amorphous InGaZnO$_4$ with 6.9 OH groups/nm², C atom (in CO2; bonded to 2 O, and to O of the surface) of reacted CO2 (turned into CHO3 (with OH from the slab, on In and Zn)), adsorbed at a surface density of 0.86 × 10¹⁴ per cm² by r2SCAN on r2SCAN+rVV10 geometries (remark: one small patch, and a learned potential made the glass; the surface is metastable, as it has a lower form; other products may be lower) -> Bader charge of C (ground state) 2.31 e
α-cristobalite SiO2(101) with 4.9 single silanols per nm², etch step (*O)3SiF + MeOH(g) → (*O)2SiF(OCH3) + *OH (MeOH breaking the Si-O back bond), 1.63 nm² cell by r2SCAN+rVV10 -> zero-point correction to the activation barrier (from the adsorbed state) -0.10 eV, zero-point correction to the transition-state energy (relative to the separated reactants) -0.04 eV, zero-point correction to the adsorption energy before reaction 0.06 eV, zero-point correction to the reaction energy (from the separated reactants to the product) 0.05 eV